{"compound": "melt-quenched amorphous ZrHfSiOxNy (Zr:Hf:Si = 53:32:15, O:N = 62:38)", "method": "r2SCAN+rVV10", "remark": "a learned potential made the glass; this method failed its lab check; its conductivities tend to be low", "Allen-Feldman thermal conductivity (100 K) [W/(m K)]": 0.409, "Allen-Feldman thermal conductivity (150 K) [W/(m K)]": 0.574, "Allen-Feldman thermal conductivity (200 K) [W/(m K)]": 0.699, "Allen-Feldman thermal conductivity (250 K) [W/(m K)]": 0.789, "Allen-Feldman thermal conductivity (400 K) [W/(m K)]": 0.937, "Allen-Feldman thermal conductivity (500 K) [W/(m K)]": 0.984}
{"compound": "amorphous Sb12Te88", "method": "r2SCAN+rVV10", "remark": "a learned potential made the glass; this method failed its lab check; its conductivities tend to be low", "Allen-Feldman thermal conductivity at 300 K [W/(m K)]": 0.158, "thermal diffusivity at 300 K [mm²/s]": 0.139}
{"compound": "melt-quenched amorphous Ta0.57Bi0.43O2.07", "method": "r2SCAN+rVV10", "remark": "a learned potential made the glass; this method failed its lab check; its conductivities tend to be low", "Allen-Feldman thermal conductivity (600 K) [W/(m K)]": 0.719}
{"compound": "melt-quenched amorphous SiBOxNy (Si:B = 89:11, O:N = 13:87)", "method": "r²SCAN", "remark": "a learned potential made the glass", "static dielectric constant": 7.378}